DFT results

| Formula | Case | Theory | Remark | Bare-substrate work function [eV] |
|---|---|---|---|---|
| bare Cu(100) surface | ordered monolayer of the carboxylic acid C19H38O2 (R-COOH → RCOO* + ½ H2, R = octadecyl), 3.94 molecules per nm², 1 per cell | optB88-vdW on rev-vdW-DF2 geometries | not checked against measurements; noisy by about 0.05 eV | 4.82 |